Simulation summary

N_O–N_O in A-La2O3 (charge -1, spin 1/2, on the O site with 6 La at a mean 2.73 Å and the O site with 4 La at a mean 2.39 Å, about Cs symmetry, nucleus: La with 6 O at 2.37 to 2.86 Å and 1 N at 2.39 Å, 5.08 Å from the atom with the most spin) was studied in DD-PBE0 on HSE06 geometries (remark: this charge is never the stable one; the isotropic part lacks core polarization), where its isotropic hyperfine constant a_iso of ¹³⁹La equals 22.6 MHz and its anisotropic ¹³⁹La hyperfine coupling constant b (A∥ = a + 2b) equals 1.76 MHz.